Formula, Symmetry, Case, Functional, Remark, Isotropic part of the ²⁹Si hyperfine tensor [MHz], ²⁹Si anisotropic hyperfine parameter b (with A∥ = a + 2b) [MHz]
silicon-I, -, "Au at a substitutional site complexed with Sb at a substitutional site, charge +1, spin 1/2, about Cs symmetry, nucleus: Si with 4 Si at 2.34 to 2.36 Å, 3.75 Å from the atom with the most spin", PBEsol on HSE06 geometries, the ground state is unsure; the isotropic part lacks core polarization, -13.1, -3.74
4H-SiC, P63mc, "interstitial Rh, 4H polytype, charge 0, spin 1/2, about C1 symmetry, nucleus: Si with 4 C at 1.85 to 2.03 Å and 1 Rh at 2.26 Å, 1.97 Å from the atom with the most spin", DD-PBE0 on HSE06 geometries, the isotropic part lacks core polarization, 18.3, 0.42